Simulation summary

Task: estimate the HSE06 on r²SCAN+rVV10 geometries result for an unsupported (001) nanosheet comprising 6 cationic layers of t-ZrO₂ (P42/nmc) (Miller indices referred to a 3.6 × 3.6 × 5.2 Å cell, NH substituted for O, 2 per 26 Å² surface cell on each side) (remark: not checked against measurements; the bare film is only metastable).
Answer: energy change from the bare film (per O replaced by NH, taking up NH3 and giving off H2O, negative if favorable) 1.081 eV

Q: What does PBEsol on r²SCAN+rVV10 geometries give for a freestanding (100)-oriented Hf₀.₅Zr₀.₅O₂ thin film 6 cation layers thick, cut from the ferroelectric orthorhombic Pca2_1 phase (polar axis along c, alternating Hf and Zr planes, 1 H₂O adsorbed per 26 Å² surface cell on each side) (remark: the same calculation in r2SCAN+rVV10 missed its lab check; the bare film is only metastable)?
A: The energy change from the bare film (per H2O taken up, negative if favorable) is -1.901 eV.